lone tungsten (W) atom on free-standing pristine monolayer 1H-MoS2, lattice stretched 2% in both in-plane directions by r2SCAN+rVV10 (remark: this method missed its lab check; a lower state that displaces an atom of the sheet isn't counted) => binding energy (at its deepest site, against the free atom, positive if bound) 4.19 eV, energy relative to bulk W (at its deepest site) 4.17 eV
N vacancy close to the Al0.25Ga0.75N(0001)/Al2O3 interface, 6.1 Å inside Al0.25Ga0.75N from its N-polar (000-1) interface with Al2O3 (interface 2), bonded to 1 Al and 3 Ga by HSE (remark: one site in one model; this method missed its lab check) => transition level above valence band of amorphous Al2O3 (+1/0) 4.37 eV, transition level below conduction band of amorphous Al2O3 (+1/0) 1.06 eV, transition level above valence band of Al0.25Ga0.75N (0/-1) 3.53 eV, transition level below conduction band of Al0.25Ga0.75N (0/-1) 0.18 eV, transition level above valence band of amorphous Al2O3 (0/-1) 4.58 eV, transition level below conduction band of amorphous Al2O3 (0/-1) 0.85 eV
the reaction CH3CH2CH2CH3* → CH3CH2CH2CH2* + H* on Mo(110) by RPBE//rev-vdW-DF2 => energy of the transition state relative to the gas-phase reactant 1.25 eV
amorphous In-Ga oxide (In:Ga = 3:1), In atom (bonded to 5 O; 3.54 Å from the defect) at an O vacancy (charge +2; the missing O was bonded to 4 In; nearest metals In at 2.3 Å, In at 2.3 Å, In at 2.5 Å, In at 3.0 Å and In at 3.2 Å) by HSE06 on r2SCAN geometries (remark: such values missed their lab check, which had only other elements; a learned potential made the glass; includes a lasting rearrangement of the glass) => quadrupole coupling C_Q of ¹¹⁵In 174 MHz
a-In-Ga-O (cation ratio In:Ga = 1:2), O atom (bonded to 1 In and 2 Ga at 1.87 to 2.14 Å), melt-quench model no. 2, without defects by HSE06 on r2SCAN geometries (remark: such values missed their lab check; a learned potential made the glass) => quadrupole coupling C_Q of ¹⁷O 5.58 MHz
amorphous InGaZnO4 with a surface OH density of 6.9 nm⁻², N atom (bonded to 2 H and N, and to Ga of the surface; donating 2 H bonds to O) of intact adsorbed N2H4, areal coverage of 0.86 per square nanometer by HSE06 ΔSCF on r2SCAN+rVV10 geometries (remark: not checked against measurements; one small patch, and a learned potential made the glass; the surface is metastable, as it has a lower form) => core-level N 1s binding-energy shift (relative to N bonded to 2 H and N in gaseous N2H4) -0.77 eV
aqueous [Ni(C6H12NO4)(H2O)2]⁺ ion, octahedral, triplet, ligand bound by 2 alcohol OH, 1 amine N and 1 carboxyl O, protonated at coordinated alcohol O ×2; ligand, in any protonation state: bicinate by B3LYP-D4/C-PCM with 12 explicit outer waters => mean bond length from Ni to the ligand's carboxyl O 2.061 Å, mean bond length from Ni to the ligand's amine N 2.105 Å, mean bond length from Ni to the ligand's alcohol OH 2.122 Å, mean bond length from Ni to water 2.097 Å, number of hydrogen bonds donated to the outer waters 6, number of hydrogen bonds accepted from the outer waters 5
β-Ga2O3 (C2/m) with Si on 1.67% of the Ga sites (6.3×10²⁰ cm⁻³), periodic array of neutral dopants, site beside 4 O, at the undoped r2SCAN lattice, no spin-orbit coupling by r²SCAN (remark: not checked against measurements) => Fermi level above the conduction band edge (undoped host with as many electrons in jellium) 0.840 eV